Simulation summary

Task: estimate the r2SCAN meta-GGA result for marcasite-type osmium diphosphide (Pnnm, no. 58).
Answer: density 9.44 g/cm³, energy above competing phases -129 meV/atom and cohesive energy 5.57 eV/atom
Measurements on it find a density of 9.531 g/cm³ (300 K).

Q: What does r2SCAN meta-GGA give for L10 PtHg?
A: The density is 18.65 g/cm³, the energy above competing phases is 84 meV/atom, the cohesive energy is 3.07 eV/atom and the states at Fermi level is 0.25 per eV per atom.

Q: What does r2SCAN+rVV10 give for cubic Cs2KYCl6 (Fm-3m, no. 225)?
A: The density is 2.97 g/cm³, the energy above competing phases is 12 meV/atom and the cohesive energy is 4.01 eV/atom.

Task: estimate the r2SCAN meta-GGA result for tetragonal KNaO (P4/nmm, no. 129).
Answer: density 2.67 g/cm³, energy above competing phases 2 meV/atom and cohesive energy 2.85 eV/atom

Task: estimate the r2SCAN+rVV10 result for rhombohedral KSbSe2 (R-3m, no. 166).
Answer: density 4.59 g/cm³, energy above competing phases 26 meV/atom and cohesive energy 3.07 eV/atom

Q: What does r2SCAN meta-GGA give for Hf2CN (R-3m)?
A: The density is 13.19 g/cm³, the energy above competing phases is -4 meV/atom, the cohesive energy is 7.84 eV/atom and the states at Fermi level is 0.22 per eV per atom.

Task: estimate the r2SCAN meta-GGA result for K2Mg(CO3)2 (R-3m).
Answer: density 2.80 g/cm³, energy above competing phases -12 meV/atom and cohesive energy 5.30 eV/atom
In the lab, K2Mg(CO3)2 (R-3m) shows a density of 2.671 g/cm³ (single crystal).

Task: estimate the r2SCAN meta-GGA result for monoclinic AgMg2InS4 (Cm, no. 8).
Answer: density 3.52 g/cm³, energy above competing phases 37 meV/atom and cohesive energy 3.65 eV/atom